First-principles data

crystal; space group; case; lab value; method; result
FeNiB₂; #31; -; -; r2SCAN meta-GGA; volume 7.9 Å^3/atom
NbPtGa; #216; -; -; QSGW with the vertex; "fundamental gap from vertex-corrected quasiparticle self-consistent GW 0.61 eV; minimum direct band gap from QSGW with vertex corrections 0.61 eV"
Fe2CoNi; Fm-3m; -; -; r2SCAN meta-GGA; volume 11.5 Å^3/atom
CsPr2LuRe2O12; R-3; -; -; r²SCAN0; formation enthalpy -2.61 eV per atom
ordered In₀.₂₅Ga₀.₇₅N; #121; -; -; r2SCAN meta-GGA; "theoretical density 6.38 g/cm3; decomposition energy ΔEd (compound minus competing phases) 37 meV per atom; atomisation energy per atom 4.21 eV per atom"
SrPoO₃; #74; -; -; vdW-DF-cx; volume 15.9 Å^3/atom
WMo₂Sb₄AsTe₂ (112) surface; #139; -; -; r²SCAN+rVV10; E_surf 1.29 J m⁻²
Ba₂OTe; #129; -; -; r²SCAN+rVV10 with the gap of HSE06, with independent particles; "optical constant k of the film at 193 nm 1.51; thin-film refractive index (n) at λ = 193 nm 2.04"
HfTiTaMo; F-43m; -; -; r2SCAN meta-GGA; "theoretical density 11.75 g/cm3; decomposition energy ΔEd (compound minus competing phases) 254 meV per atom; atomisation energy per atom 6.01 eV per atom; total density of states (TDOS) at EF 1.57 per eV per atom"
Sc2SbSe; R-3m; -; -; r2SCAN meta-GGA; "shear modulus G 47 GPa; E-modulus 118 GPa"
IrTa₃O₉; #182; -; -; r²SCANh; calculated bandgap energy 3.18 eV
Sc₃TaN₄; #221; -; -; r2SCAN meta-GGA; r2SCAN square-wire resistivity ρ (w = 8 nm, T = 300 K) 25.7 μΩ cm
delafossite CuAlO2; R-3m; -; thermal conductivity = 3.5 W/(m K) (delafossite, 298 K); Slack's formula on r²SCAN's elastic constants; phonon thermal conductivity at room temperature (Slack model) 21.1 W/m-K
ScZrN₂; #166; spin-orbit: if heavy; -; r2SCAN meta-GGA; "r2SCAN electron-phonon resistivity at room temperature in the lowest-resistivity direction, including any SOC correction 12.97 μΩ cm; ρ_max/ρ_min over directions (r2SCAN, SOC-corrected where applicable) 1.08; electrical resistivity due to phonon scattering at 77 K in the Ziman approximation, using r2SCAN with any correction for spin-orbit interaction 0.72 μΩ cm; (1/ρ)(dρ/dT) of the phonon-limited resistivity at room temperature in r2SCAN with any SOC correction 0.476 % per K; τ_Drude (300 K, r2SCAN, SOC-corrected where applicable) 8.6 fs; Drude plasma energy at the r2SCAN level, with any correction for the spin-orbit interaction 6.55 eV"
2H-AgNiO₂; #194; -; -; DFT (PBEsol); "mean spin polarisation of the phonon-limited current 0.00 %; largest phonon-limited transport spin polarisation along any direction 39 %; magnitude of the mean phonon-limited current spin polarization 0.00 %; smallest principal value of the phonon-limited resistivity tensor at room temperature 133.03 μΩ cm"
TiWO₅; #2; -; -; HSE06 hybrid DFT; formation enthalpy -2.54 eV per atom
Rh₃Sn₂Sb; #189; -; -; r2SCAN meta-GGA; compression modulus 141 GPa
RbSnSb; #186; -; -; HSE06 hybrid DFT; volume 39.1 Å^3/atom
Ge5Se2; Cmmm; -; -; r²SCAN+rVV10; total magnetic moment per atom 0.00 μ_B/atom
Na₂ZnSn₅; #9; -; -; r2SCAN meta-GGA; "theoretical density 5.16 g/cm3; atomisation energy per atom 2.66 eV per atom"
Ta5GaSn2; I4/mcm; (100) surface; -; r2SCAN meta-GGA; work function Φ 3.79 eV
NaAu₃Hf₂O₆ (131̄) surface; #12; -; -; r2SCAN meta-GGA; E_surf 0.86 J m⁻²
Sc₃TaC₂N₂; #166; -; -; r2SCAN meta-GGA; "theoretical density 6.61 g/cm3; decomposition energy ΔEd (compound minus competing phases) 11 meV per atom; atomisation energy per atom 7.08 eV per atom; total density of states (TDOS) at EF 0.10 per eV per atom"
SiPS; #62; -; -; r2SCAN meta-GGA; "shear modulus G 28 GPa; E-modulus 70 GPa"
HfN; #194; -; -; r2SCAN meta-GGA; "width of the transparency window above the lowest plasmon 0.00 eV; hyperbolic bandwidth 0.00 eV; CIELAB chroma 7; CIELAB L* 90; color coordinate a* -1; b* 7"
Ti₂NiSi₂; #12; -; -; r2SCAN meta-GGA; volume 13.8 Å^3/atom
CsAu; #225; -; -; r²SCAN with independent particles and HSE06's gap, where absorption reaches 1 per μm; photon energy at which the absorption coefficient reaches 1 μm⁻¹ 2.50 eV
AgMg2InS4; Cm; -; -; ensemble Monte Carlo (on r²SCAN's valleys corrected by HSE06); "electron velocity roll-off from the peak field Ep to 2E_p 25 %; maximum electron drift velocity 1.82 10⁷ cm/s; field E at which electron vd reaches 90% of v_max 75 kV/cm; Monte Carlo electron mobility along the field 350 cm² V⁻¹ s⁻¹; field E_peak of maximum electron drift velocity 110 kV/cm; ensemble-averaged electron energy at a field strength of 100 kV/cm 0.269 eV"
CdSi₇P₂; #119; -; -; HSE06 hybrid DFT; calculated bandgap energy 0.55 eV
MgTi(PO₄)₂; #12; -; -; DD-r²SCANH; DD-r2SCANH minimum direct gap minus fundamental gap 0.01 eV
type-II clathrate Ge; -; spin-paired calculation; -; HSE06 hybrid DFT; formation enthalpy 0.03 eV per atom
BeSi₄C₄; #160; -; -; TASK; calculated TASK lowest direct band gap minus fundamental band gap 2.19 eV